Calculated properties

According to binary-encounter-Bethe (BEB) theory on G0W0 levels//ωB97X-D3(BJ), gaseous Zn(OSiMe3)2 (name: bis(trimethylsiloxo)zinc) (remark: not checked against measurements) has an incident electron energy at maximum ionization cross section of 76 eV. According to r²SCAN on HSE06 geometries, the hafnium–nitrogen complex (Hf_Ge–N_O) in α-quartz GeO₂ (No. 152) (charge +1, spin 1, about C1 symmetry, nucleus: Hf with 4 O at 1.90 to 2.27 Å and 1 N at 2.35 Å, part of the defect, 2.35 Å from the atom with the most spin) has a Voronoi spin population of the atom of -0.021 electrons. At the r²SCAN+rVV10 level, Hf_1 on W(211) (remark: this method missed its lab check on metal adatoms; the program warned about an electronic state; the slab's magnetism may be an artefact) shows a ΔE_ads from the free atom (negative = exothermic) of -7.359 eV. At the DFT (LDA) level, wurtzite AlN with 16.7% Mg and 16.7% Hf on the cation sublattice ((0001) film at -3% biaxial strain, one quasi-random Al32Mg8Hf8N48 cell, uniform polarization reversal through the layered hexagonal structure) (remark: not checked against measurements) shows an energy barrier to polarisation reversal, ΔE_b of 454.1 meV per formula unit, a total energy change on polarization reversal with the dopant configuration frozen of -5.8 meV per formula unit and a P_s along c (ΔP/2) of 135.4 μC cm⁻². According to RPBE, Ta at the Σ9 (221)[1-10] symmetric tilt grain boundary in fcc Ir (one solute atom per 0.89 nm²) (remark: only its sign in r2SCAN was checked against measurements) has a free-surface minus interface segregation energy per solute atom (Rice-Wang, negative = embrittling), with the most stable site on either fracture surface of -0.23 eV. At the DFT-PBEsol level, H diffusion in the fcc Cu matrix, away from grain boundaries (remark: the same calculation in r2SCAN missed its lab check) shows a ΔE_m, H interstitial of 0.40 eV. According to DFT-PBEsol, the band of the torsion of OH bonded to Si (one mode per cell) at the reacting site after the step O-SiMe3* + Sn(NMe2)4 → O-Sn(NMe2)3* + SiMe3(NMe2) (earlier: SiMe3(NMe2) binds at O-H and loses NMe2 as HNMe2) on OH-terminated α-cristobalite SiO₂(101) with 4.9 single Si-OH groups per nm² (1.6 nm² cell) (remark: not checked against measurements; the product may have lower forms; rough, from few k-points) has an infrared intensity per cell, sum of the two in-plane polarizations of 84 km/mol. At the PBEsol ΔSCF on r²SCAN+rVV10 geometries level, a C atom (in C2H5Zn; bonded to 2 H, C and Zn) of the adsorbed product of the step S-H* + ZnEt2 → S-ZnEt* + C2H6 on Ge(100)(2×1) with 0.5 ML SH and 0.5 ML H paired on each dimer, with SH confined to one side of the row (coverage 0.78 per nm²) (remark: its lab check passed, but had no case like this; the product may have lower forms) shows an E_B(C 1s) (adsorbate-free surface E_vac = 0, calibrated to one experimental line) of 288.54 eV. At the optB88-vdW//rev-vdW-DF2 level, (CH₃)₃CN-precovered Mo(110) (2.9 (CH₃)₃CN per nm²) with adsorbed SiH(CH₃)₃ (1.75 nm² cell) (remark: the same calculation in rev-vdW-DF2 missed its lab check on clean surfaces) shows an adsorbate binding energy (negative = attractive) of -0.54 eV. According to PBEsol on HSE06 geometries, the magnesium–vacancy pair (Mg_C–Vac_C) in cubic diamond (C) (charge -1, spin 3/2, about C2h symmetry) (remark: such values missed their lab check; the ground state is unsure; not a gapped ground state in this method; not corrected for spin contamination; values under 150 MHz may be the supercell's) has a spin-spin dipolar zero-field splitting parameter D of 510 MHz and an absolute value of the rhombic ZFS parameter E (spin-spin part) of 18 MHz. According to DFT-r2SCAN, an O vacancy in amorphous In-Ga-Zn oxide (In:Ga:Zn = 3:1:1) (Fermi level at the conduction band minimum, against ½O2) (remark: a learned potential made the glass; not checked against measurements) has a sample-to-sample σ of the lowest-site formation energy plus long-range migration barrier, q = +2 of 0.27 eV. According to HSE06 ΔSCF on r²SCAN+rVV10 geometries, a surface Al atom (bonded to 3 O, and to Cl of the adsorbate; 0.3 Å above the adsorbate-free surface's top heavy atom; one of 3 alike) beside reacted WCl6 (split into Cl5OW (with O from the slab, on Al) and Cl (on Al)) on bare α-Al2O3(0001) (coverage 0.73 per nm²) (remark: its lab check passed, but had no case like this; other products may be lower) has an E_B(Al 2p3/2) − E_B(substrate Al 2p3/2) of -0.02 eV. According to CCSD(T)//ωB97X-D3(BJ), the gas-phase dissociative electron attachment e⁻ + InMe2(OAc) → InMe2 + OAc⁻ (remark: not checked against measurements) has a 0 K thermochemical limit for the reaction of 1.46 eV. According to r²SCAN with a full core hole, an O atom (neighbours Ga at 1.86 Å (which has 5 O), Ga at 1.89 Å (6 O), Ga at 1.94 Å (5 O)) in amorphous In-Ga oxide (In:Ga = 1:2) (defect-free, quenched sample 2, 1 eV broadening, energy scale calibrated to ZnO's measured peak) (remark: not checked against measurements; a learned potential made the glass) has an O K-edge σ_abs at peak 1 of 3 of 1.21 Mb, an O K-edge absorption cross section at the 2nd of 3 peaks of 1.13 Mb and an O K-edge XAS peak height (absolute cross section, 3rd of 3 peaks) of 0.31 Mb. At the r²SCAN molecular dynamics level, one impact of a neutral 50 eV Ar atom on pristine Si₀.₅Ge₀.₅(100) in the p(2×2) asymmetric-dimer configuration (incident along the normal, on a line that passes 0.68 Å from Ge 4.4 Å below the top and 1.25 Å from Si 5.8 Å below the top, slab at 0 K, depths below the host's highest atom, negative above it) (remark: the slab is thin for this impact; one trajectory, not a mean) shows a projectile depth in the 0.8 fs snapshot of -2.12 Å, a projectile depth in the 5 fs snapshot of -1.47 Å, a projectile depth in the 9.2 fs snapshot of -0.82 Å, a projectile depth in the 13.4 fs snapshot of -0.17 Å, a projectile depth in the 17.7 fs snapshot of 0.48 Å and a projectile depth in the 22 fs snapshot of 1.13 Å. According to DFT-PBEsol, the band of the bend of SiH bonded to three Si (8 modes per cell) at the reacting site before the step Si-H* + Hf(OMe)4 → Si-Hf(OMe)3* + MeOH on Si(100)-(2×1), with one H on each dimer atom (1.2 nm² cell) (remark: not checked against measurements) has an infrared intensity per cell for polarization perpendicular to the surface of 0.6 km/mol.